Computed values

Calculations on the reaction of HfI4 with PH3 to form Hf(PH2)I3 and HI in the gas phase with ωB97M-V//ωB97X-D3(BJ) yield an Eckart tunnelling correction κ for the highest-energy TS at 100 °C of 1.2, an Eckart tunnelling correction κ for the highest-energy TS at 200 °C of 1.1, an Eckart tunnelling correction κ for the highest-energy TS at 300 °C of 1.1 and an Eckart tunnelling correction κ for the highest-energy TS at 400 °C of 1.1.
Calculations on the gas-phase ligand exchange Sn(C2H5)(CH3)3 + Zn(C2H5)2 → Sn(C2H5)2(CH3)2 + Zn(C2H5)(CH3) with ωB97M-V//ωB97X-D3(BJ) yield an Eckart tunnelling correction κ for the highest-energy TS at 100 °C of 1, an Eckart tunnelling correction κ for the highest-energy TS at 200 °C of 1, an Eckart tunnelling correction κ for the highest-energy TS at 300 °C of 1 and an Eckart tunnelling correction κ for the highest-energy TS at 400 °C of 1.